the Σ65 (810)[001] symmetric tilt grain boundary in diamond-cubic Si by HSE06 (remark: not checked against measurements) => work of separation (W$_{sep}$) 2.56 J/m²
Σ5 (310)[001] symmetric tilt grain boundary in bcc Fe by PBEsol (remark: not checked against measurements) => work of separation (W$_{sep}$) 4.36 J/m²
Σ3 asymmetric tilt grain boundary joining (110) and (114) planes about a [1-10] tilt axis in CsCl-type RuAl by RPBE (remark: not checked against measurements) => work of separation (W$_{sep}$) 3.10 J/m²
Cu-Cu contact between fcc (111) faces with interfacial F at 7.5 at/nm², sequence given from the bottom, parallel close-packed rows, twinned leads by PBEsol (remark: the same calculation in r2SCAN missed its lab check; an idealized interface; the parted faces rebuild) => lowest work of separation over all cuts 1.47 J/m²
Σ3 (110) twist grain boundary in bcc Ta by RPBE (remark: not checked against measurements) => work of separation (W$_{sep}$) 4.20 J/m²
contact between two (111) faces of Al$_3$Sc in the L12 structure with 11.5 carbon atoms per square nanometer in between, from bottom to top, no twist between close-packed directions, aligned leads by RPBE (remark: the same calculation in r2SCAN missed its lab check; an idealized interface) => lowest work of separation over all cuts 1.95 J/m²
the Σ5 (310)[001] symmetric tilt grain boundary in diamond-cubic C by PBEsol (remark: not checked against measurements) => work of separation (W$_{sep}$) 9.28 J/m²
C11b MoSi$_2$ (321) twin boundary by PBEsol (remark: not checked against measurements) => work of separation (W$_{sep}$) 3.56 J/m²